formula & symmetry & system & method & remark & formation energy from the elements [eV per atom] \\
\hline
NaGeSb & #186 & - & LDA & doubtful: it includes the strain energy of another functional's geometry & -0.18 \\
Hf6GaBi2 & #189 & - & PBEsol & - & -0.32 \\
NbMo2 & #164 & - & PET-MAD-S 1.6 (machine-learned potential) & - & -0.07 \\
Ta4Pt5Zn & #123 & - & PBEsol & - & -0.66 \\
ScPd5Ag2 & #139 & - & HSE06 & doubtful: it includes the strain energy of another functional's geometry & -0.59 \\
GaIn3SbP2As & #8 & - & PBEsol & - & -0.15 \\
Y8Ni & #189 & - & HSE06 & - & -0.09 \\
TaSe2H & #160 & - & LAK & doubtful: it includes the strain energy of another functional's geometry & -0.75 \\
Hf2Co2In & #127 & - & PET-OMat-S (machine-learned potential) & - & -0.37 \\
Ag4Au4Al & #8 & - & r2SCAN+SOC & - & -0.12 \\
Sc2Si3Ge3 & C2/m & - & PET-OMat-S (machine-learned potential) & - & -0.34 \\
CsKMgSnS4 & I222 & - & r2SCAN & - & -1.22 \\
NbMoS3Se & #8 & nanosheet, layer number N = 1 & SevenNet-l3i5 (machine-learned potential) & doubtful: it includes the strain energy of another functional's geometry & -0.90 \\
Mg2Sc2Pt3 & #166 & - & PBEsol & - & -0.98 \\
Ti5GaSb2 & #140 & - & N12 & doubtful: it includes the strain energy of another functional's geometry & -0.69 \\
Hf4Cu4Ge2Si2BiSb3 & #42 & - & PBEsol & - & -0.31 \\
Cs3KV4N8 & #115 & - & HSE06 & - & -0.84 \\
CaPtH4 & #71 & - & TM & doubtful: it includes the strain energy of another functional's geometry & -0.46 \\
Ba2SrCaS4 & #10 & - & PBEsol & - & -2.16 \\
Ca3PbH2 & #63 & - & PET-MAD-S 1.6 (machine-learned potential) & - & -0.71 \\
CaMg6Zn6 & #191 & - & GAM & doubtful: it includes the strain energy of another functional's geometry & -0.01 \\
Hf5In & #189 & - & BEEF-vdW & doubtful: it includes the strain energy of another functional's geometry & -0.04 \\
LiRuO3 & R-3c & - & MACE-MPA-0 (machine-learned potential) & - & -1.41 \\
Gd2Co2Pb5Si & Amm2 & - & PET-OMat-S (machine-learned potential) & - & -0.07 \\
Ru5Ni5IrCo & #44 & - & r2SCAN & - & 0.14 \\
Ba2PdAu6Si & #166 & - & SevenNet-l3i5 (machine-learned potential) & - & -0.55 \\
Ba4Au3 & C2/m & - & MS-PBEl & doubtful: it includes the strain energy of another functional's geometry & -0.61 \\
Pd5AuIn6 & #10 & - & HSE06 & doubtful: it includes the strain energy of another functional's geometry & -0.62 \\
KTlSe3 & #36 & - & PET-MAD-S 1.6+D3(BJ) (machine-learned potential) & - & -0.66 \\
Sc3CoIn & #194 & - & PBEsol & - & -0.35 \\
YBO2Se & #36 & - & PBEsol & - & -2.52 \\
Y2TeS & P63/mmc & - & r2SCAN & - & -1.97 \\